Calculated properties

- bare Ru(0001), surface Ru atom (bonded to 9 Ru, and to Ti and I of the adsorbate; level with the adsorbate-free surface's top heavy atom; one of 3 alike) beside reacted TiI4 (split into I3Ti (on Ru) and I (on Ru)), coverage 0.99 per nm²: RPBE ΔSCF on r²SCAN+rVV10 geometries (remark: its lab check passed, but had no case like this; other products may be lower) Ru 3d5/2 core-level binding energy (CLBE, Fermi-level reference, aligned to one measured peak) 279.70 eV, ΔEB(Ru 3d5/2) relative to the substrate line -0.29 eV
- bare RuAl(110), surface Ru atom (bonded to 6 Al and 4 Ru, and to N of the adsorbate; 0.3 Å above the adsorbate-free surface's top heavy atom; one of 2 alike) beside intact adsorbed Ta(NMe2)5, coverage 1.00 per nm²: RPBE ΔSCF on r²SCAN+rVV10 geometries (remark: its lab check passed, but had no case like this; its calibration, in a metal, may not carry over; at best metastable, as a reacted form is lower) Ru 3d5/2 core-level binding energy (CLBE, Fermi-level reference, aligned to one measured peak) 279.03 eV